With GGA-PBEsol, we obtain for Rh3Al4 (I4/mmm) a computed band gap of 0.00 eV.
With MACE-MPA-0 (machine-learned potential), we obtain for Fe9CoPd2 (No. 123) a lowest zone-centre optic mode frequency (negative when imaginary) of 114.1 cm^-1.
With GGA-PBEsol, we obtain for Sr2NCl (strontium nitride chloride) (No. 166) a lowest zone-centre optic mode frequency (negative when imaginary) of 108.6 cm^-1, a direction-averaged optical dielectric constant of 4.831 and a static refractive index n(0) averaged over directions of 2.198.
Calculations on In3Sn2 (No. 69) (+2.4% (001) biaxial strain, out-of-plane dimension fixed) with GGA-PBE yield a density of states within about 0.2 eV of the Fermi energy of 0.527 states/eV per atom.
With r²SCAN, we obtain for ScTaO4 (P21/c) a theoretical density of 6.714 g cm⁻³, a mean nearest-neighbour distance of 1.994 angstrom, a lattice constant a of 5.719 angstrom, a unit-cell edge length b of 4.784 angstrom, a lattice parameter c of 5.688 angstrom and a ∠(a, c) of the conventional cell of 112.9 degrees.
Calculations on cubic calcium hafnate with GGA-PBE yield a mean atomic volume of 13.6 Å3/atom.
Calculations on InGaN2 (No. 115) (shear strain of +1.8% between the [110] and [001] directions) with RPBE yield an energy difference ΔE with respect to the unstrained lattice of 1.409 meV atom⁻¹ and a shear stress component of 1.780 GPa.
Calculations on W2Rh2C (No. 166) (-1.5% equibiaxial strain in (0001)) with PET-OMAD-S (machine-learned potential) yield an energy difference ΔE with respect to the unstrained lattice of 10.07 meV atom⁻¹ and a half-trace of the in-plane stress tensor (compression negative) of -8.618 GPa.